DFT (r2SCAN) predicts that Ta (Im-3m) (under a constant hydrostatic tension of 2 GPa, in tension along [111], other stresses relaxed, stress and strain counted from the hydrostatic state) (remark: the structure may change to another form before the highest stress; past the first instability in r2SCAN) has a transverse strain (along [1-10], at 20% tensile strain) of -5.7 %, a transverse strain (along [1-10], at 22.5% tensile strain) of -6.1 %, a transverse strain (along [1-10], at 25% tensile strain) of -6.5 %, a transverse strain (along [1-10], at 27.5% tensile strain) of -7.0 %, a transverse strain (along [1-10], at 30% tensile strain) of -7.4 % and a transverse strain (along [1-10], at 32.5% tensile strain) of -7.8 %.